Within HSE06 on r2SCAN+rVV10 geometries, brookite TiO2 with 2 Pb for Ti and 2 O vacancies in 8 formula units (lowest in energy of the arrangements tried, cell shape and volume relaxed) (remark: the same calculation in r2SCAN+rVV10 missed its lab check; the rutile cell is probably only metastable; the rutile cell is partly reconstructed; the brookite cell is probably only metastable; the brookite cell is partly reconstructed; these methods wrongly put other TiO2 phases below rutile; the brookite cell's phonons weren't tested) is found to have an E − E$_{rutile}$ of -161.7 meV per formula unit.
Si in an interstitial position (Si$_\text{i}$) in aluminum nitride was studied in DD-RSH-CAM (remark: a lower state may be missing; this method missed its lab check), where its (2+/0) thermodynamic transition level above the valence band edge equals 4.34 eV, its (2+/0) thermodynamic transition level below the conduction band edge equals 2.05 eV, its acceptor ionization energy (0/1-) equals 4.56 eV, its (0/1-) thermodynamic transition level below the conduction band edge equals 1.84 eV, its (1-/2-) thermodynamic transition level above the valence band edge equals 5.29 eV and its (1-/2-) thermodynamic transition level below the conduction band edge equals 1.10 eV.